Calculated properties

CoIr [R-3m], (10-11) slab, 9.1 Å thick film / r²SCAN (remark: doubtful: the cells may differ in a second way, such as a distortion that only some of them made, so their differences needn't come from the stated change) / DOS within ~0.2 eV of EF: 0.914 states/eV per atom / spin polarisation near the Fermi level: -16.80 % / largest on-site spin moment: 2.181 μ_B
AgZr2Sc2 [I4/mmm], (110) slab, 6.7 Å thick film / DFT-LDA / DOS within ~0.2 eV of EF: 1.308 states/eV per atom
ZnRuBaP, (100)-oriented film, film thickness ~8 Å, plane indexed on the ordered lattice / GGA-PBEsol / DOS within ~0.2 eV of EF: 0.547 states/eV per atom
Rh2MgSi [Fm-3m], (110) slab, 10.5 Å thick film / DFT-LDA (remark: doubtful) / DOS within ~0.2 eV of EF: 0.371 states/eV per atom